Calculated properties

Crystal  Space group  System  Functional  Result
Mg2Sc2MnS6  C2/m  (110) surface, 5.2 Å film  r2SCAN  largest spin moment on one atom 4.459 μB
YZnGa₃ (100)  I4mm, no. 107  film 12.5 angstroms in thickness  r2SCAN  work function 4.12 eV
NiSiP₂ (112̄0)  P3m1, no. 156  film 3.4 angstroms in thickness  PBEsol  density of states within about 0.2 eV of the Fermi level 0.657 states/eV per atom
Mg₄Zn₃  R3̄, no. 148  neutral B interstitial, simulation box of 28 atoms  LDA  density of states within about 0.4 eV of the Fermi level 0.314 states/eV per atom